Computed values

the reaction Cu(hfac)(vtms)* + H* → Cu(vtms)* + Hhfac* on Cu(111), Hhfac: hexafluoroacetylacetone (enol), hfac: hexafluoroacetylacetonate, vtms: vinyltrimethylsilane, SiC5H12 by rev-vdW-DF2 (remark: the saddle is only one stage's, and another may be higher; DFT didn't follow the whole path) -> length of the breaking Cu-O bond in the transition state 2.01 Å, O–H distance in the transition state, forming bond 1.31 Å, rigid-slab imaginary frequency at the first-order saddle point, given as a positive number 1270 cm-1, net atomic Bader charges summed over the adsorbate in the transition state -0.15 e, zero-point energy correction to the forward activation energy -0.09 eV